Computed values

r2SCAN predicts that orthorhombic ScAgZnSn (Pmmm) has a states at the Fermi level per eV per atom of its element (Sc 3d) of 1.04, a states at the Fermi level per eV per atom of its element (Ag 4d) of 0.094, a states at the Fermi level per eV per atom of its element (Zn 3d) of 0.008, a states at the Fermi level per eV per atom of its element (Sn 5s) of 0.019 and a states at the Fermi level per eV per atom of its element (Sn 5p) of 0.30.
r2SCAN predicts that orthorhombic Zr$_5$Si$_2$Sb$_2$ (Cmce) has a volume of 20.9 Å³ per atom.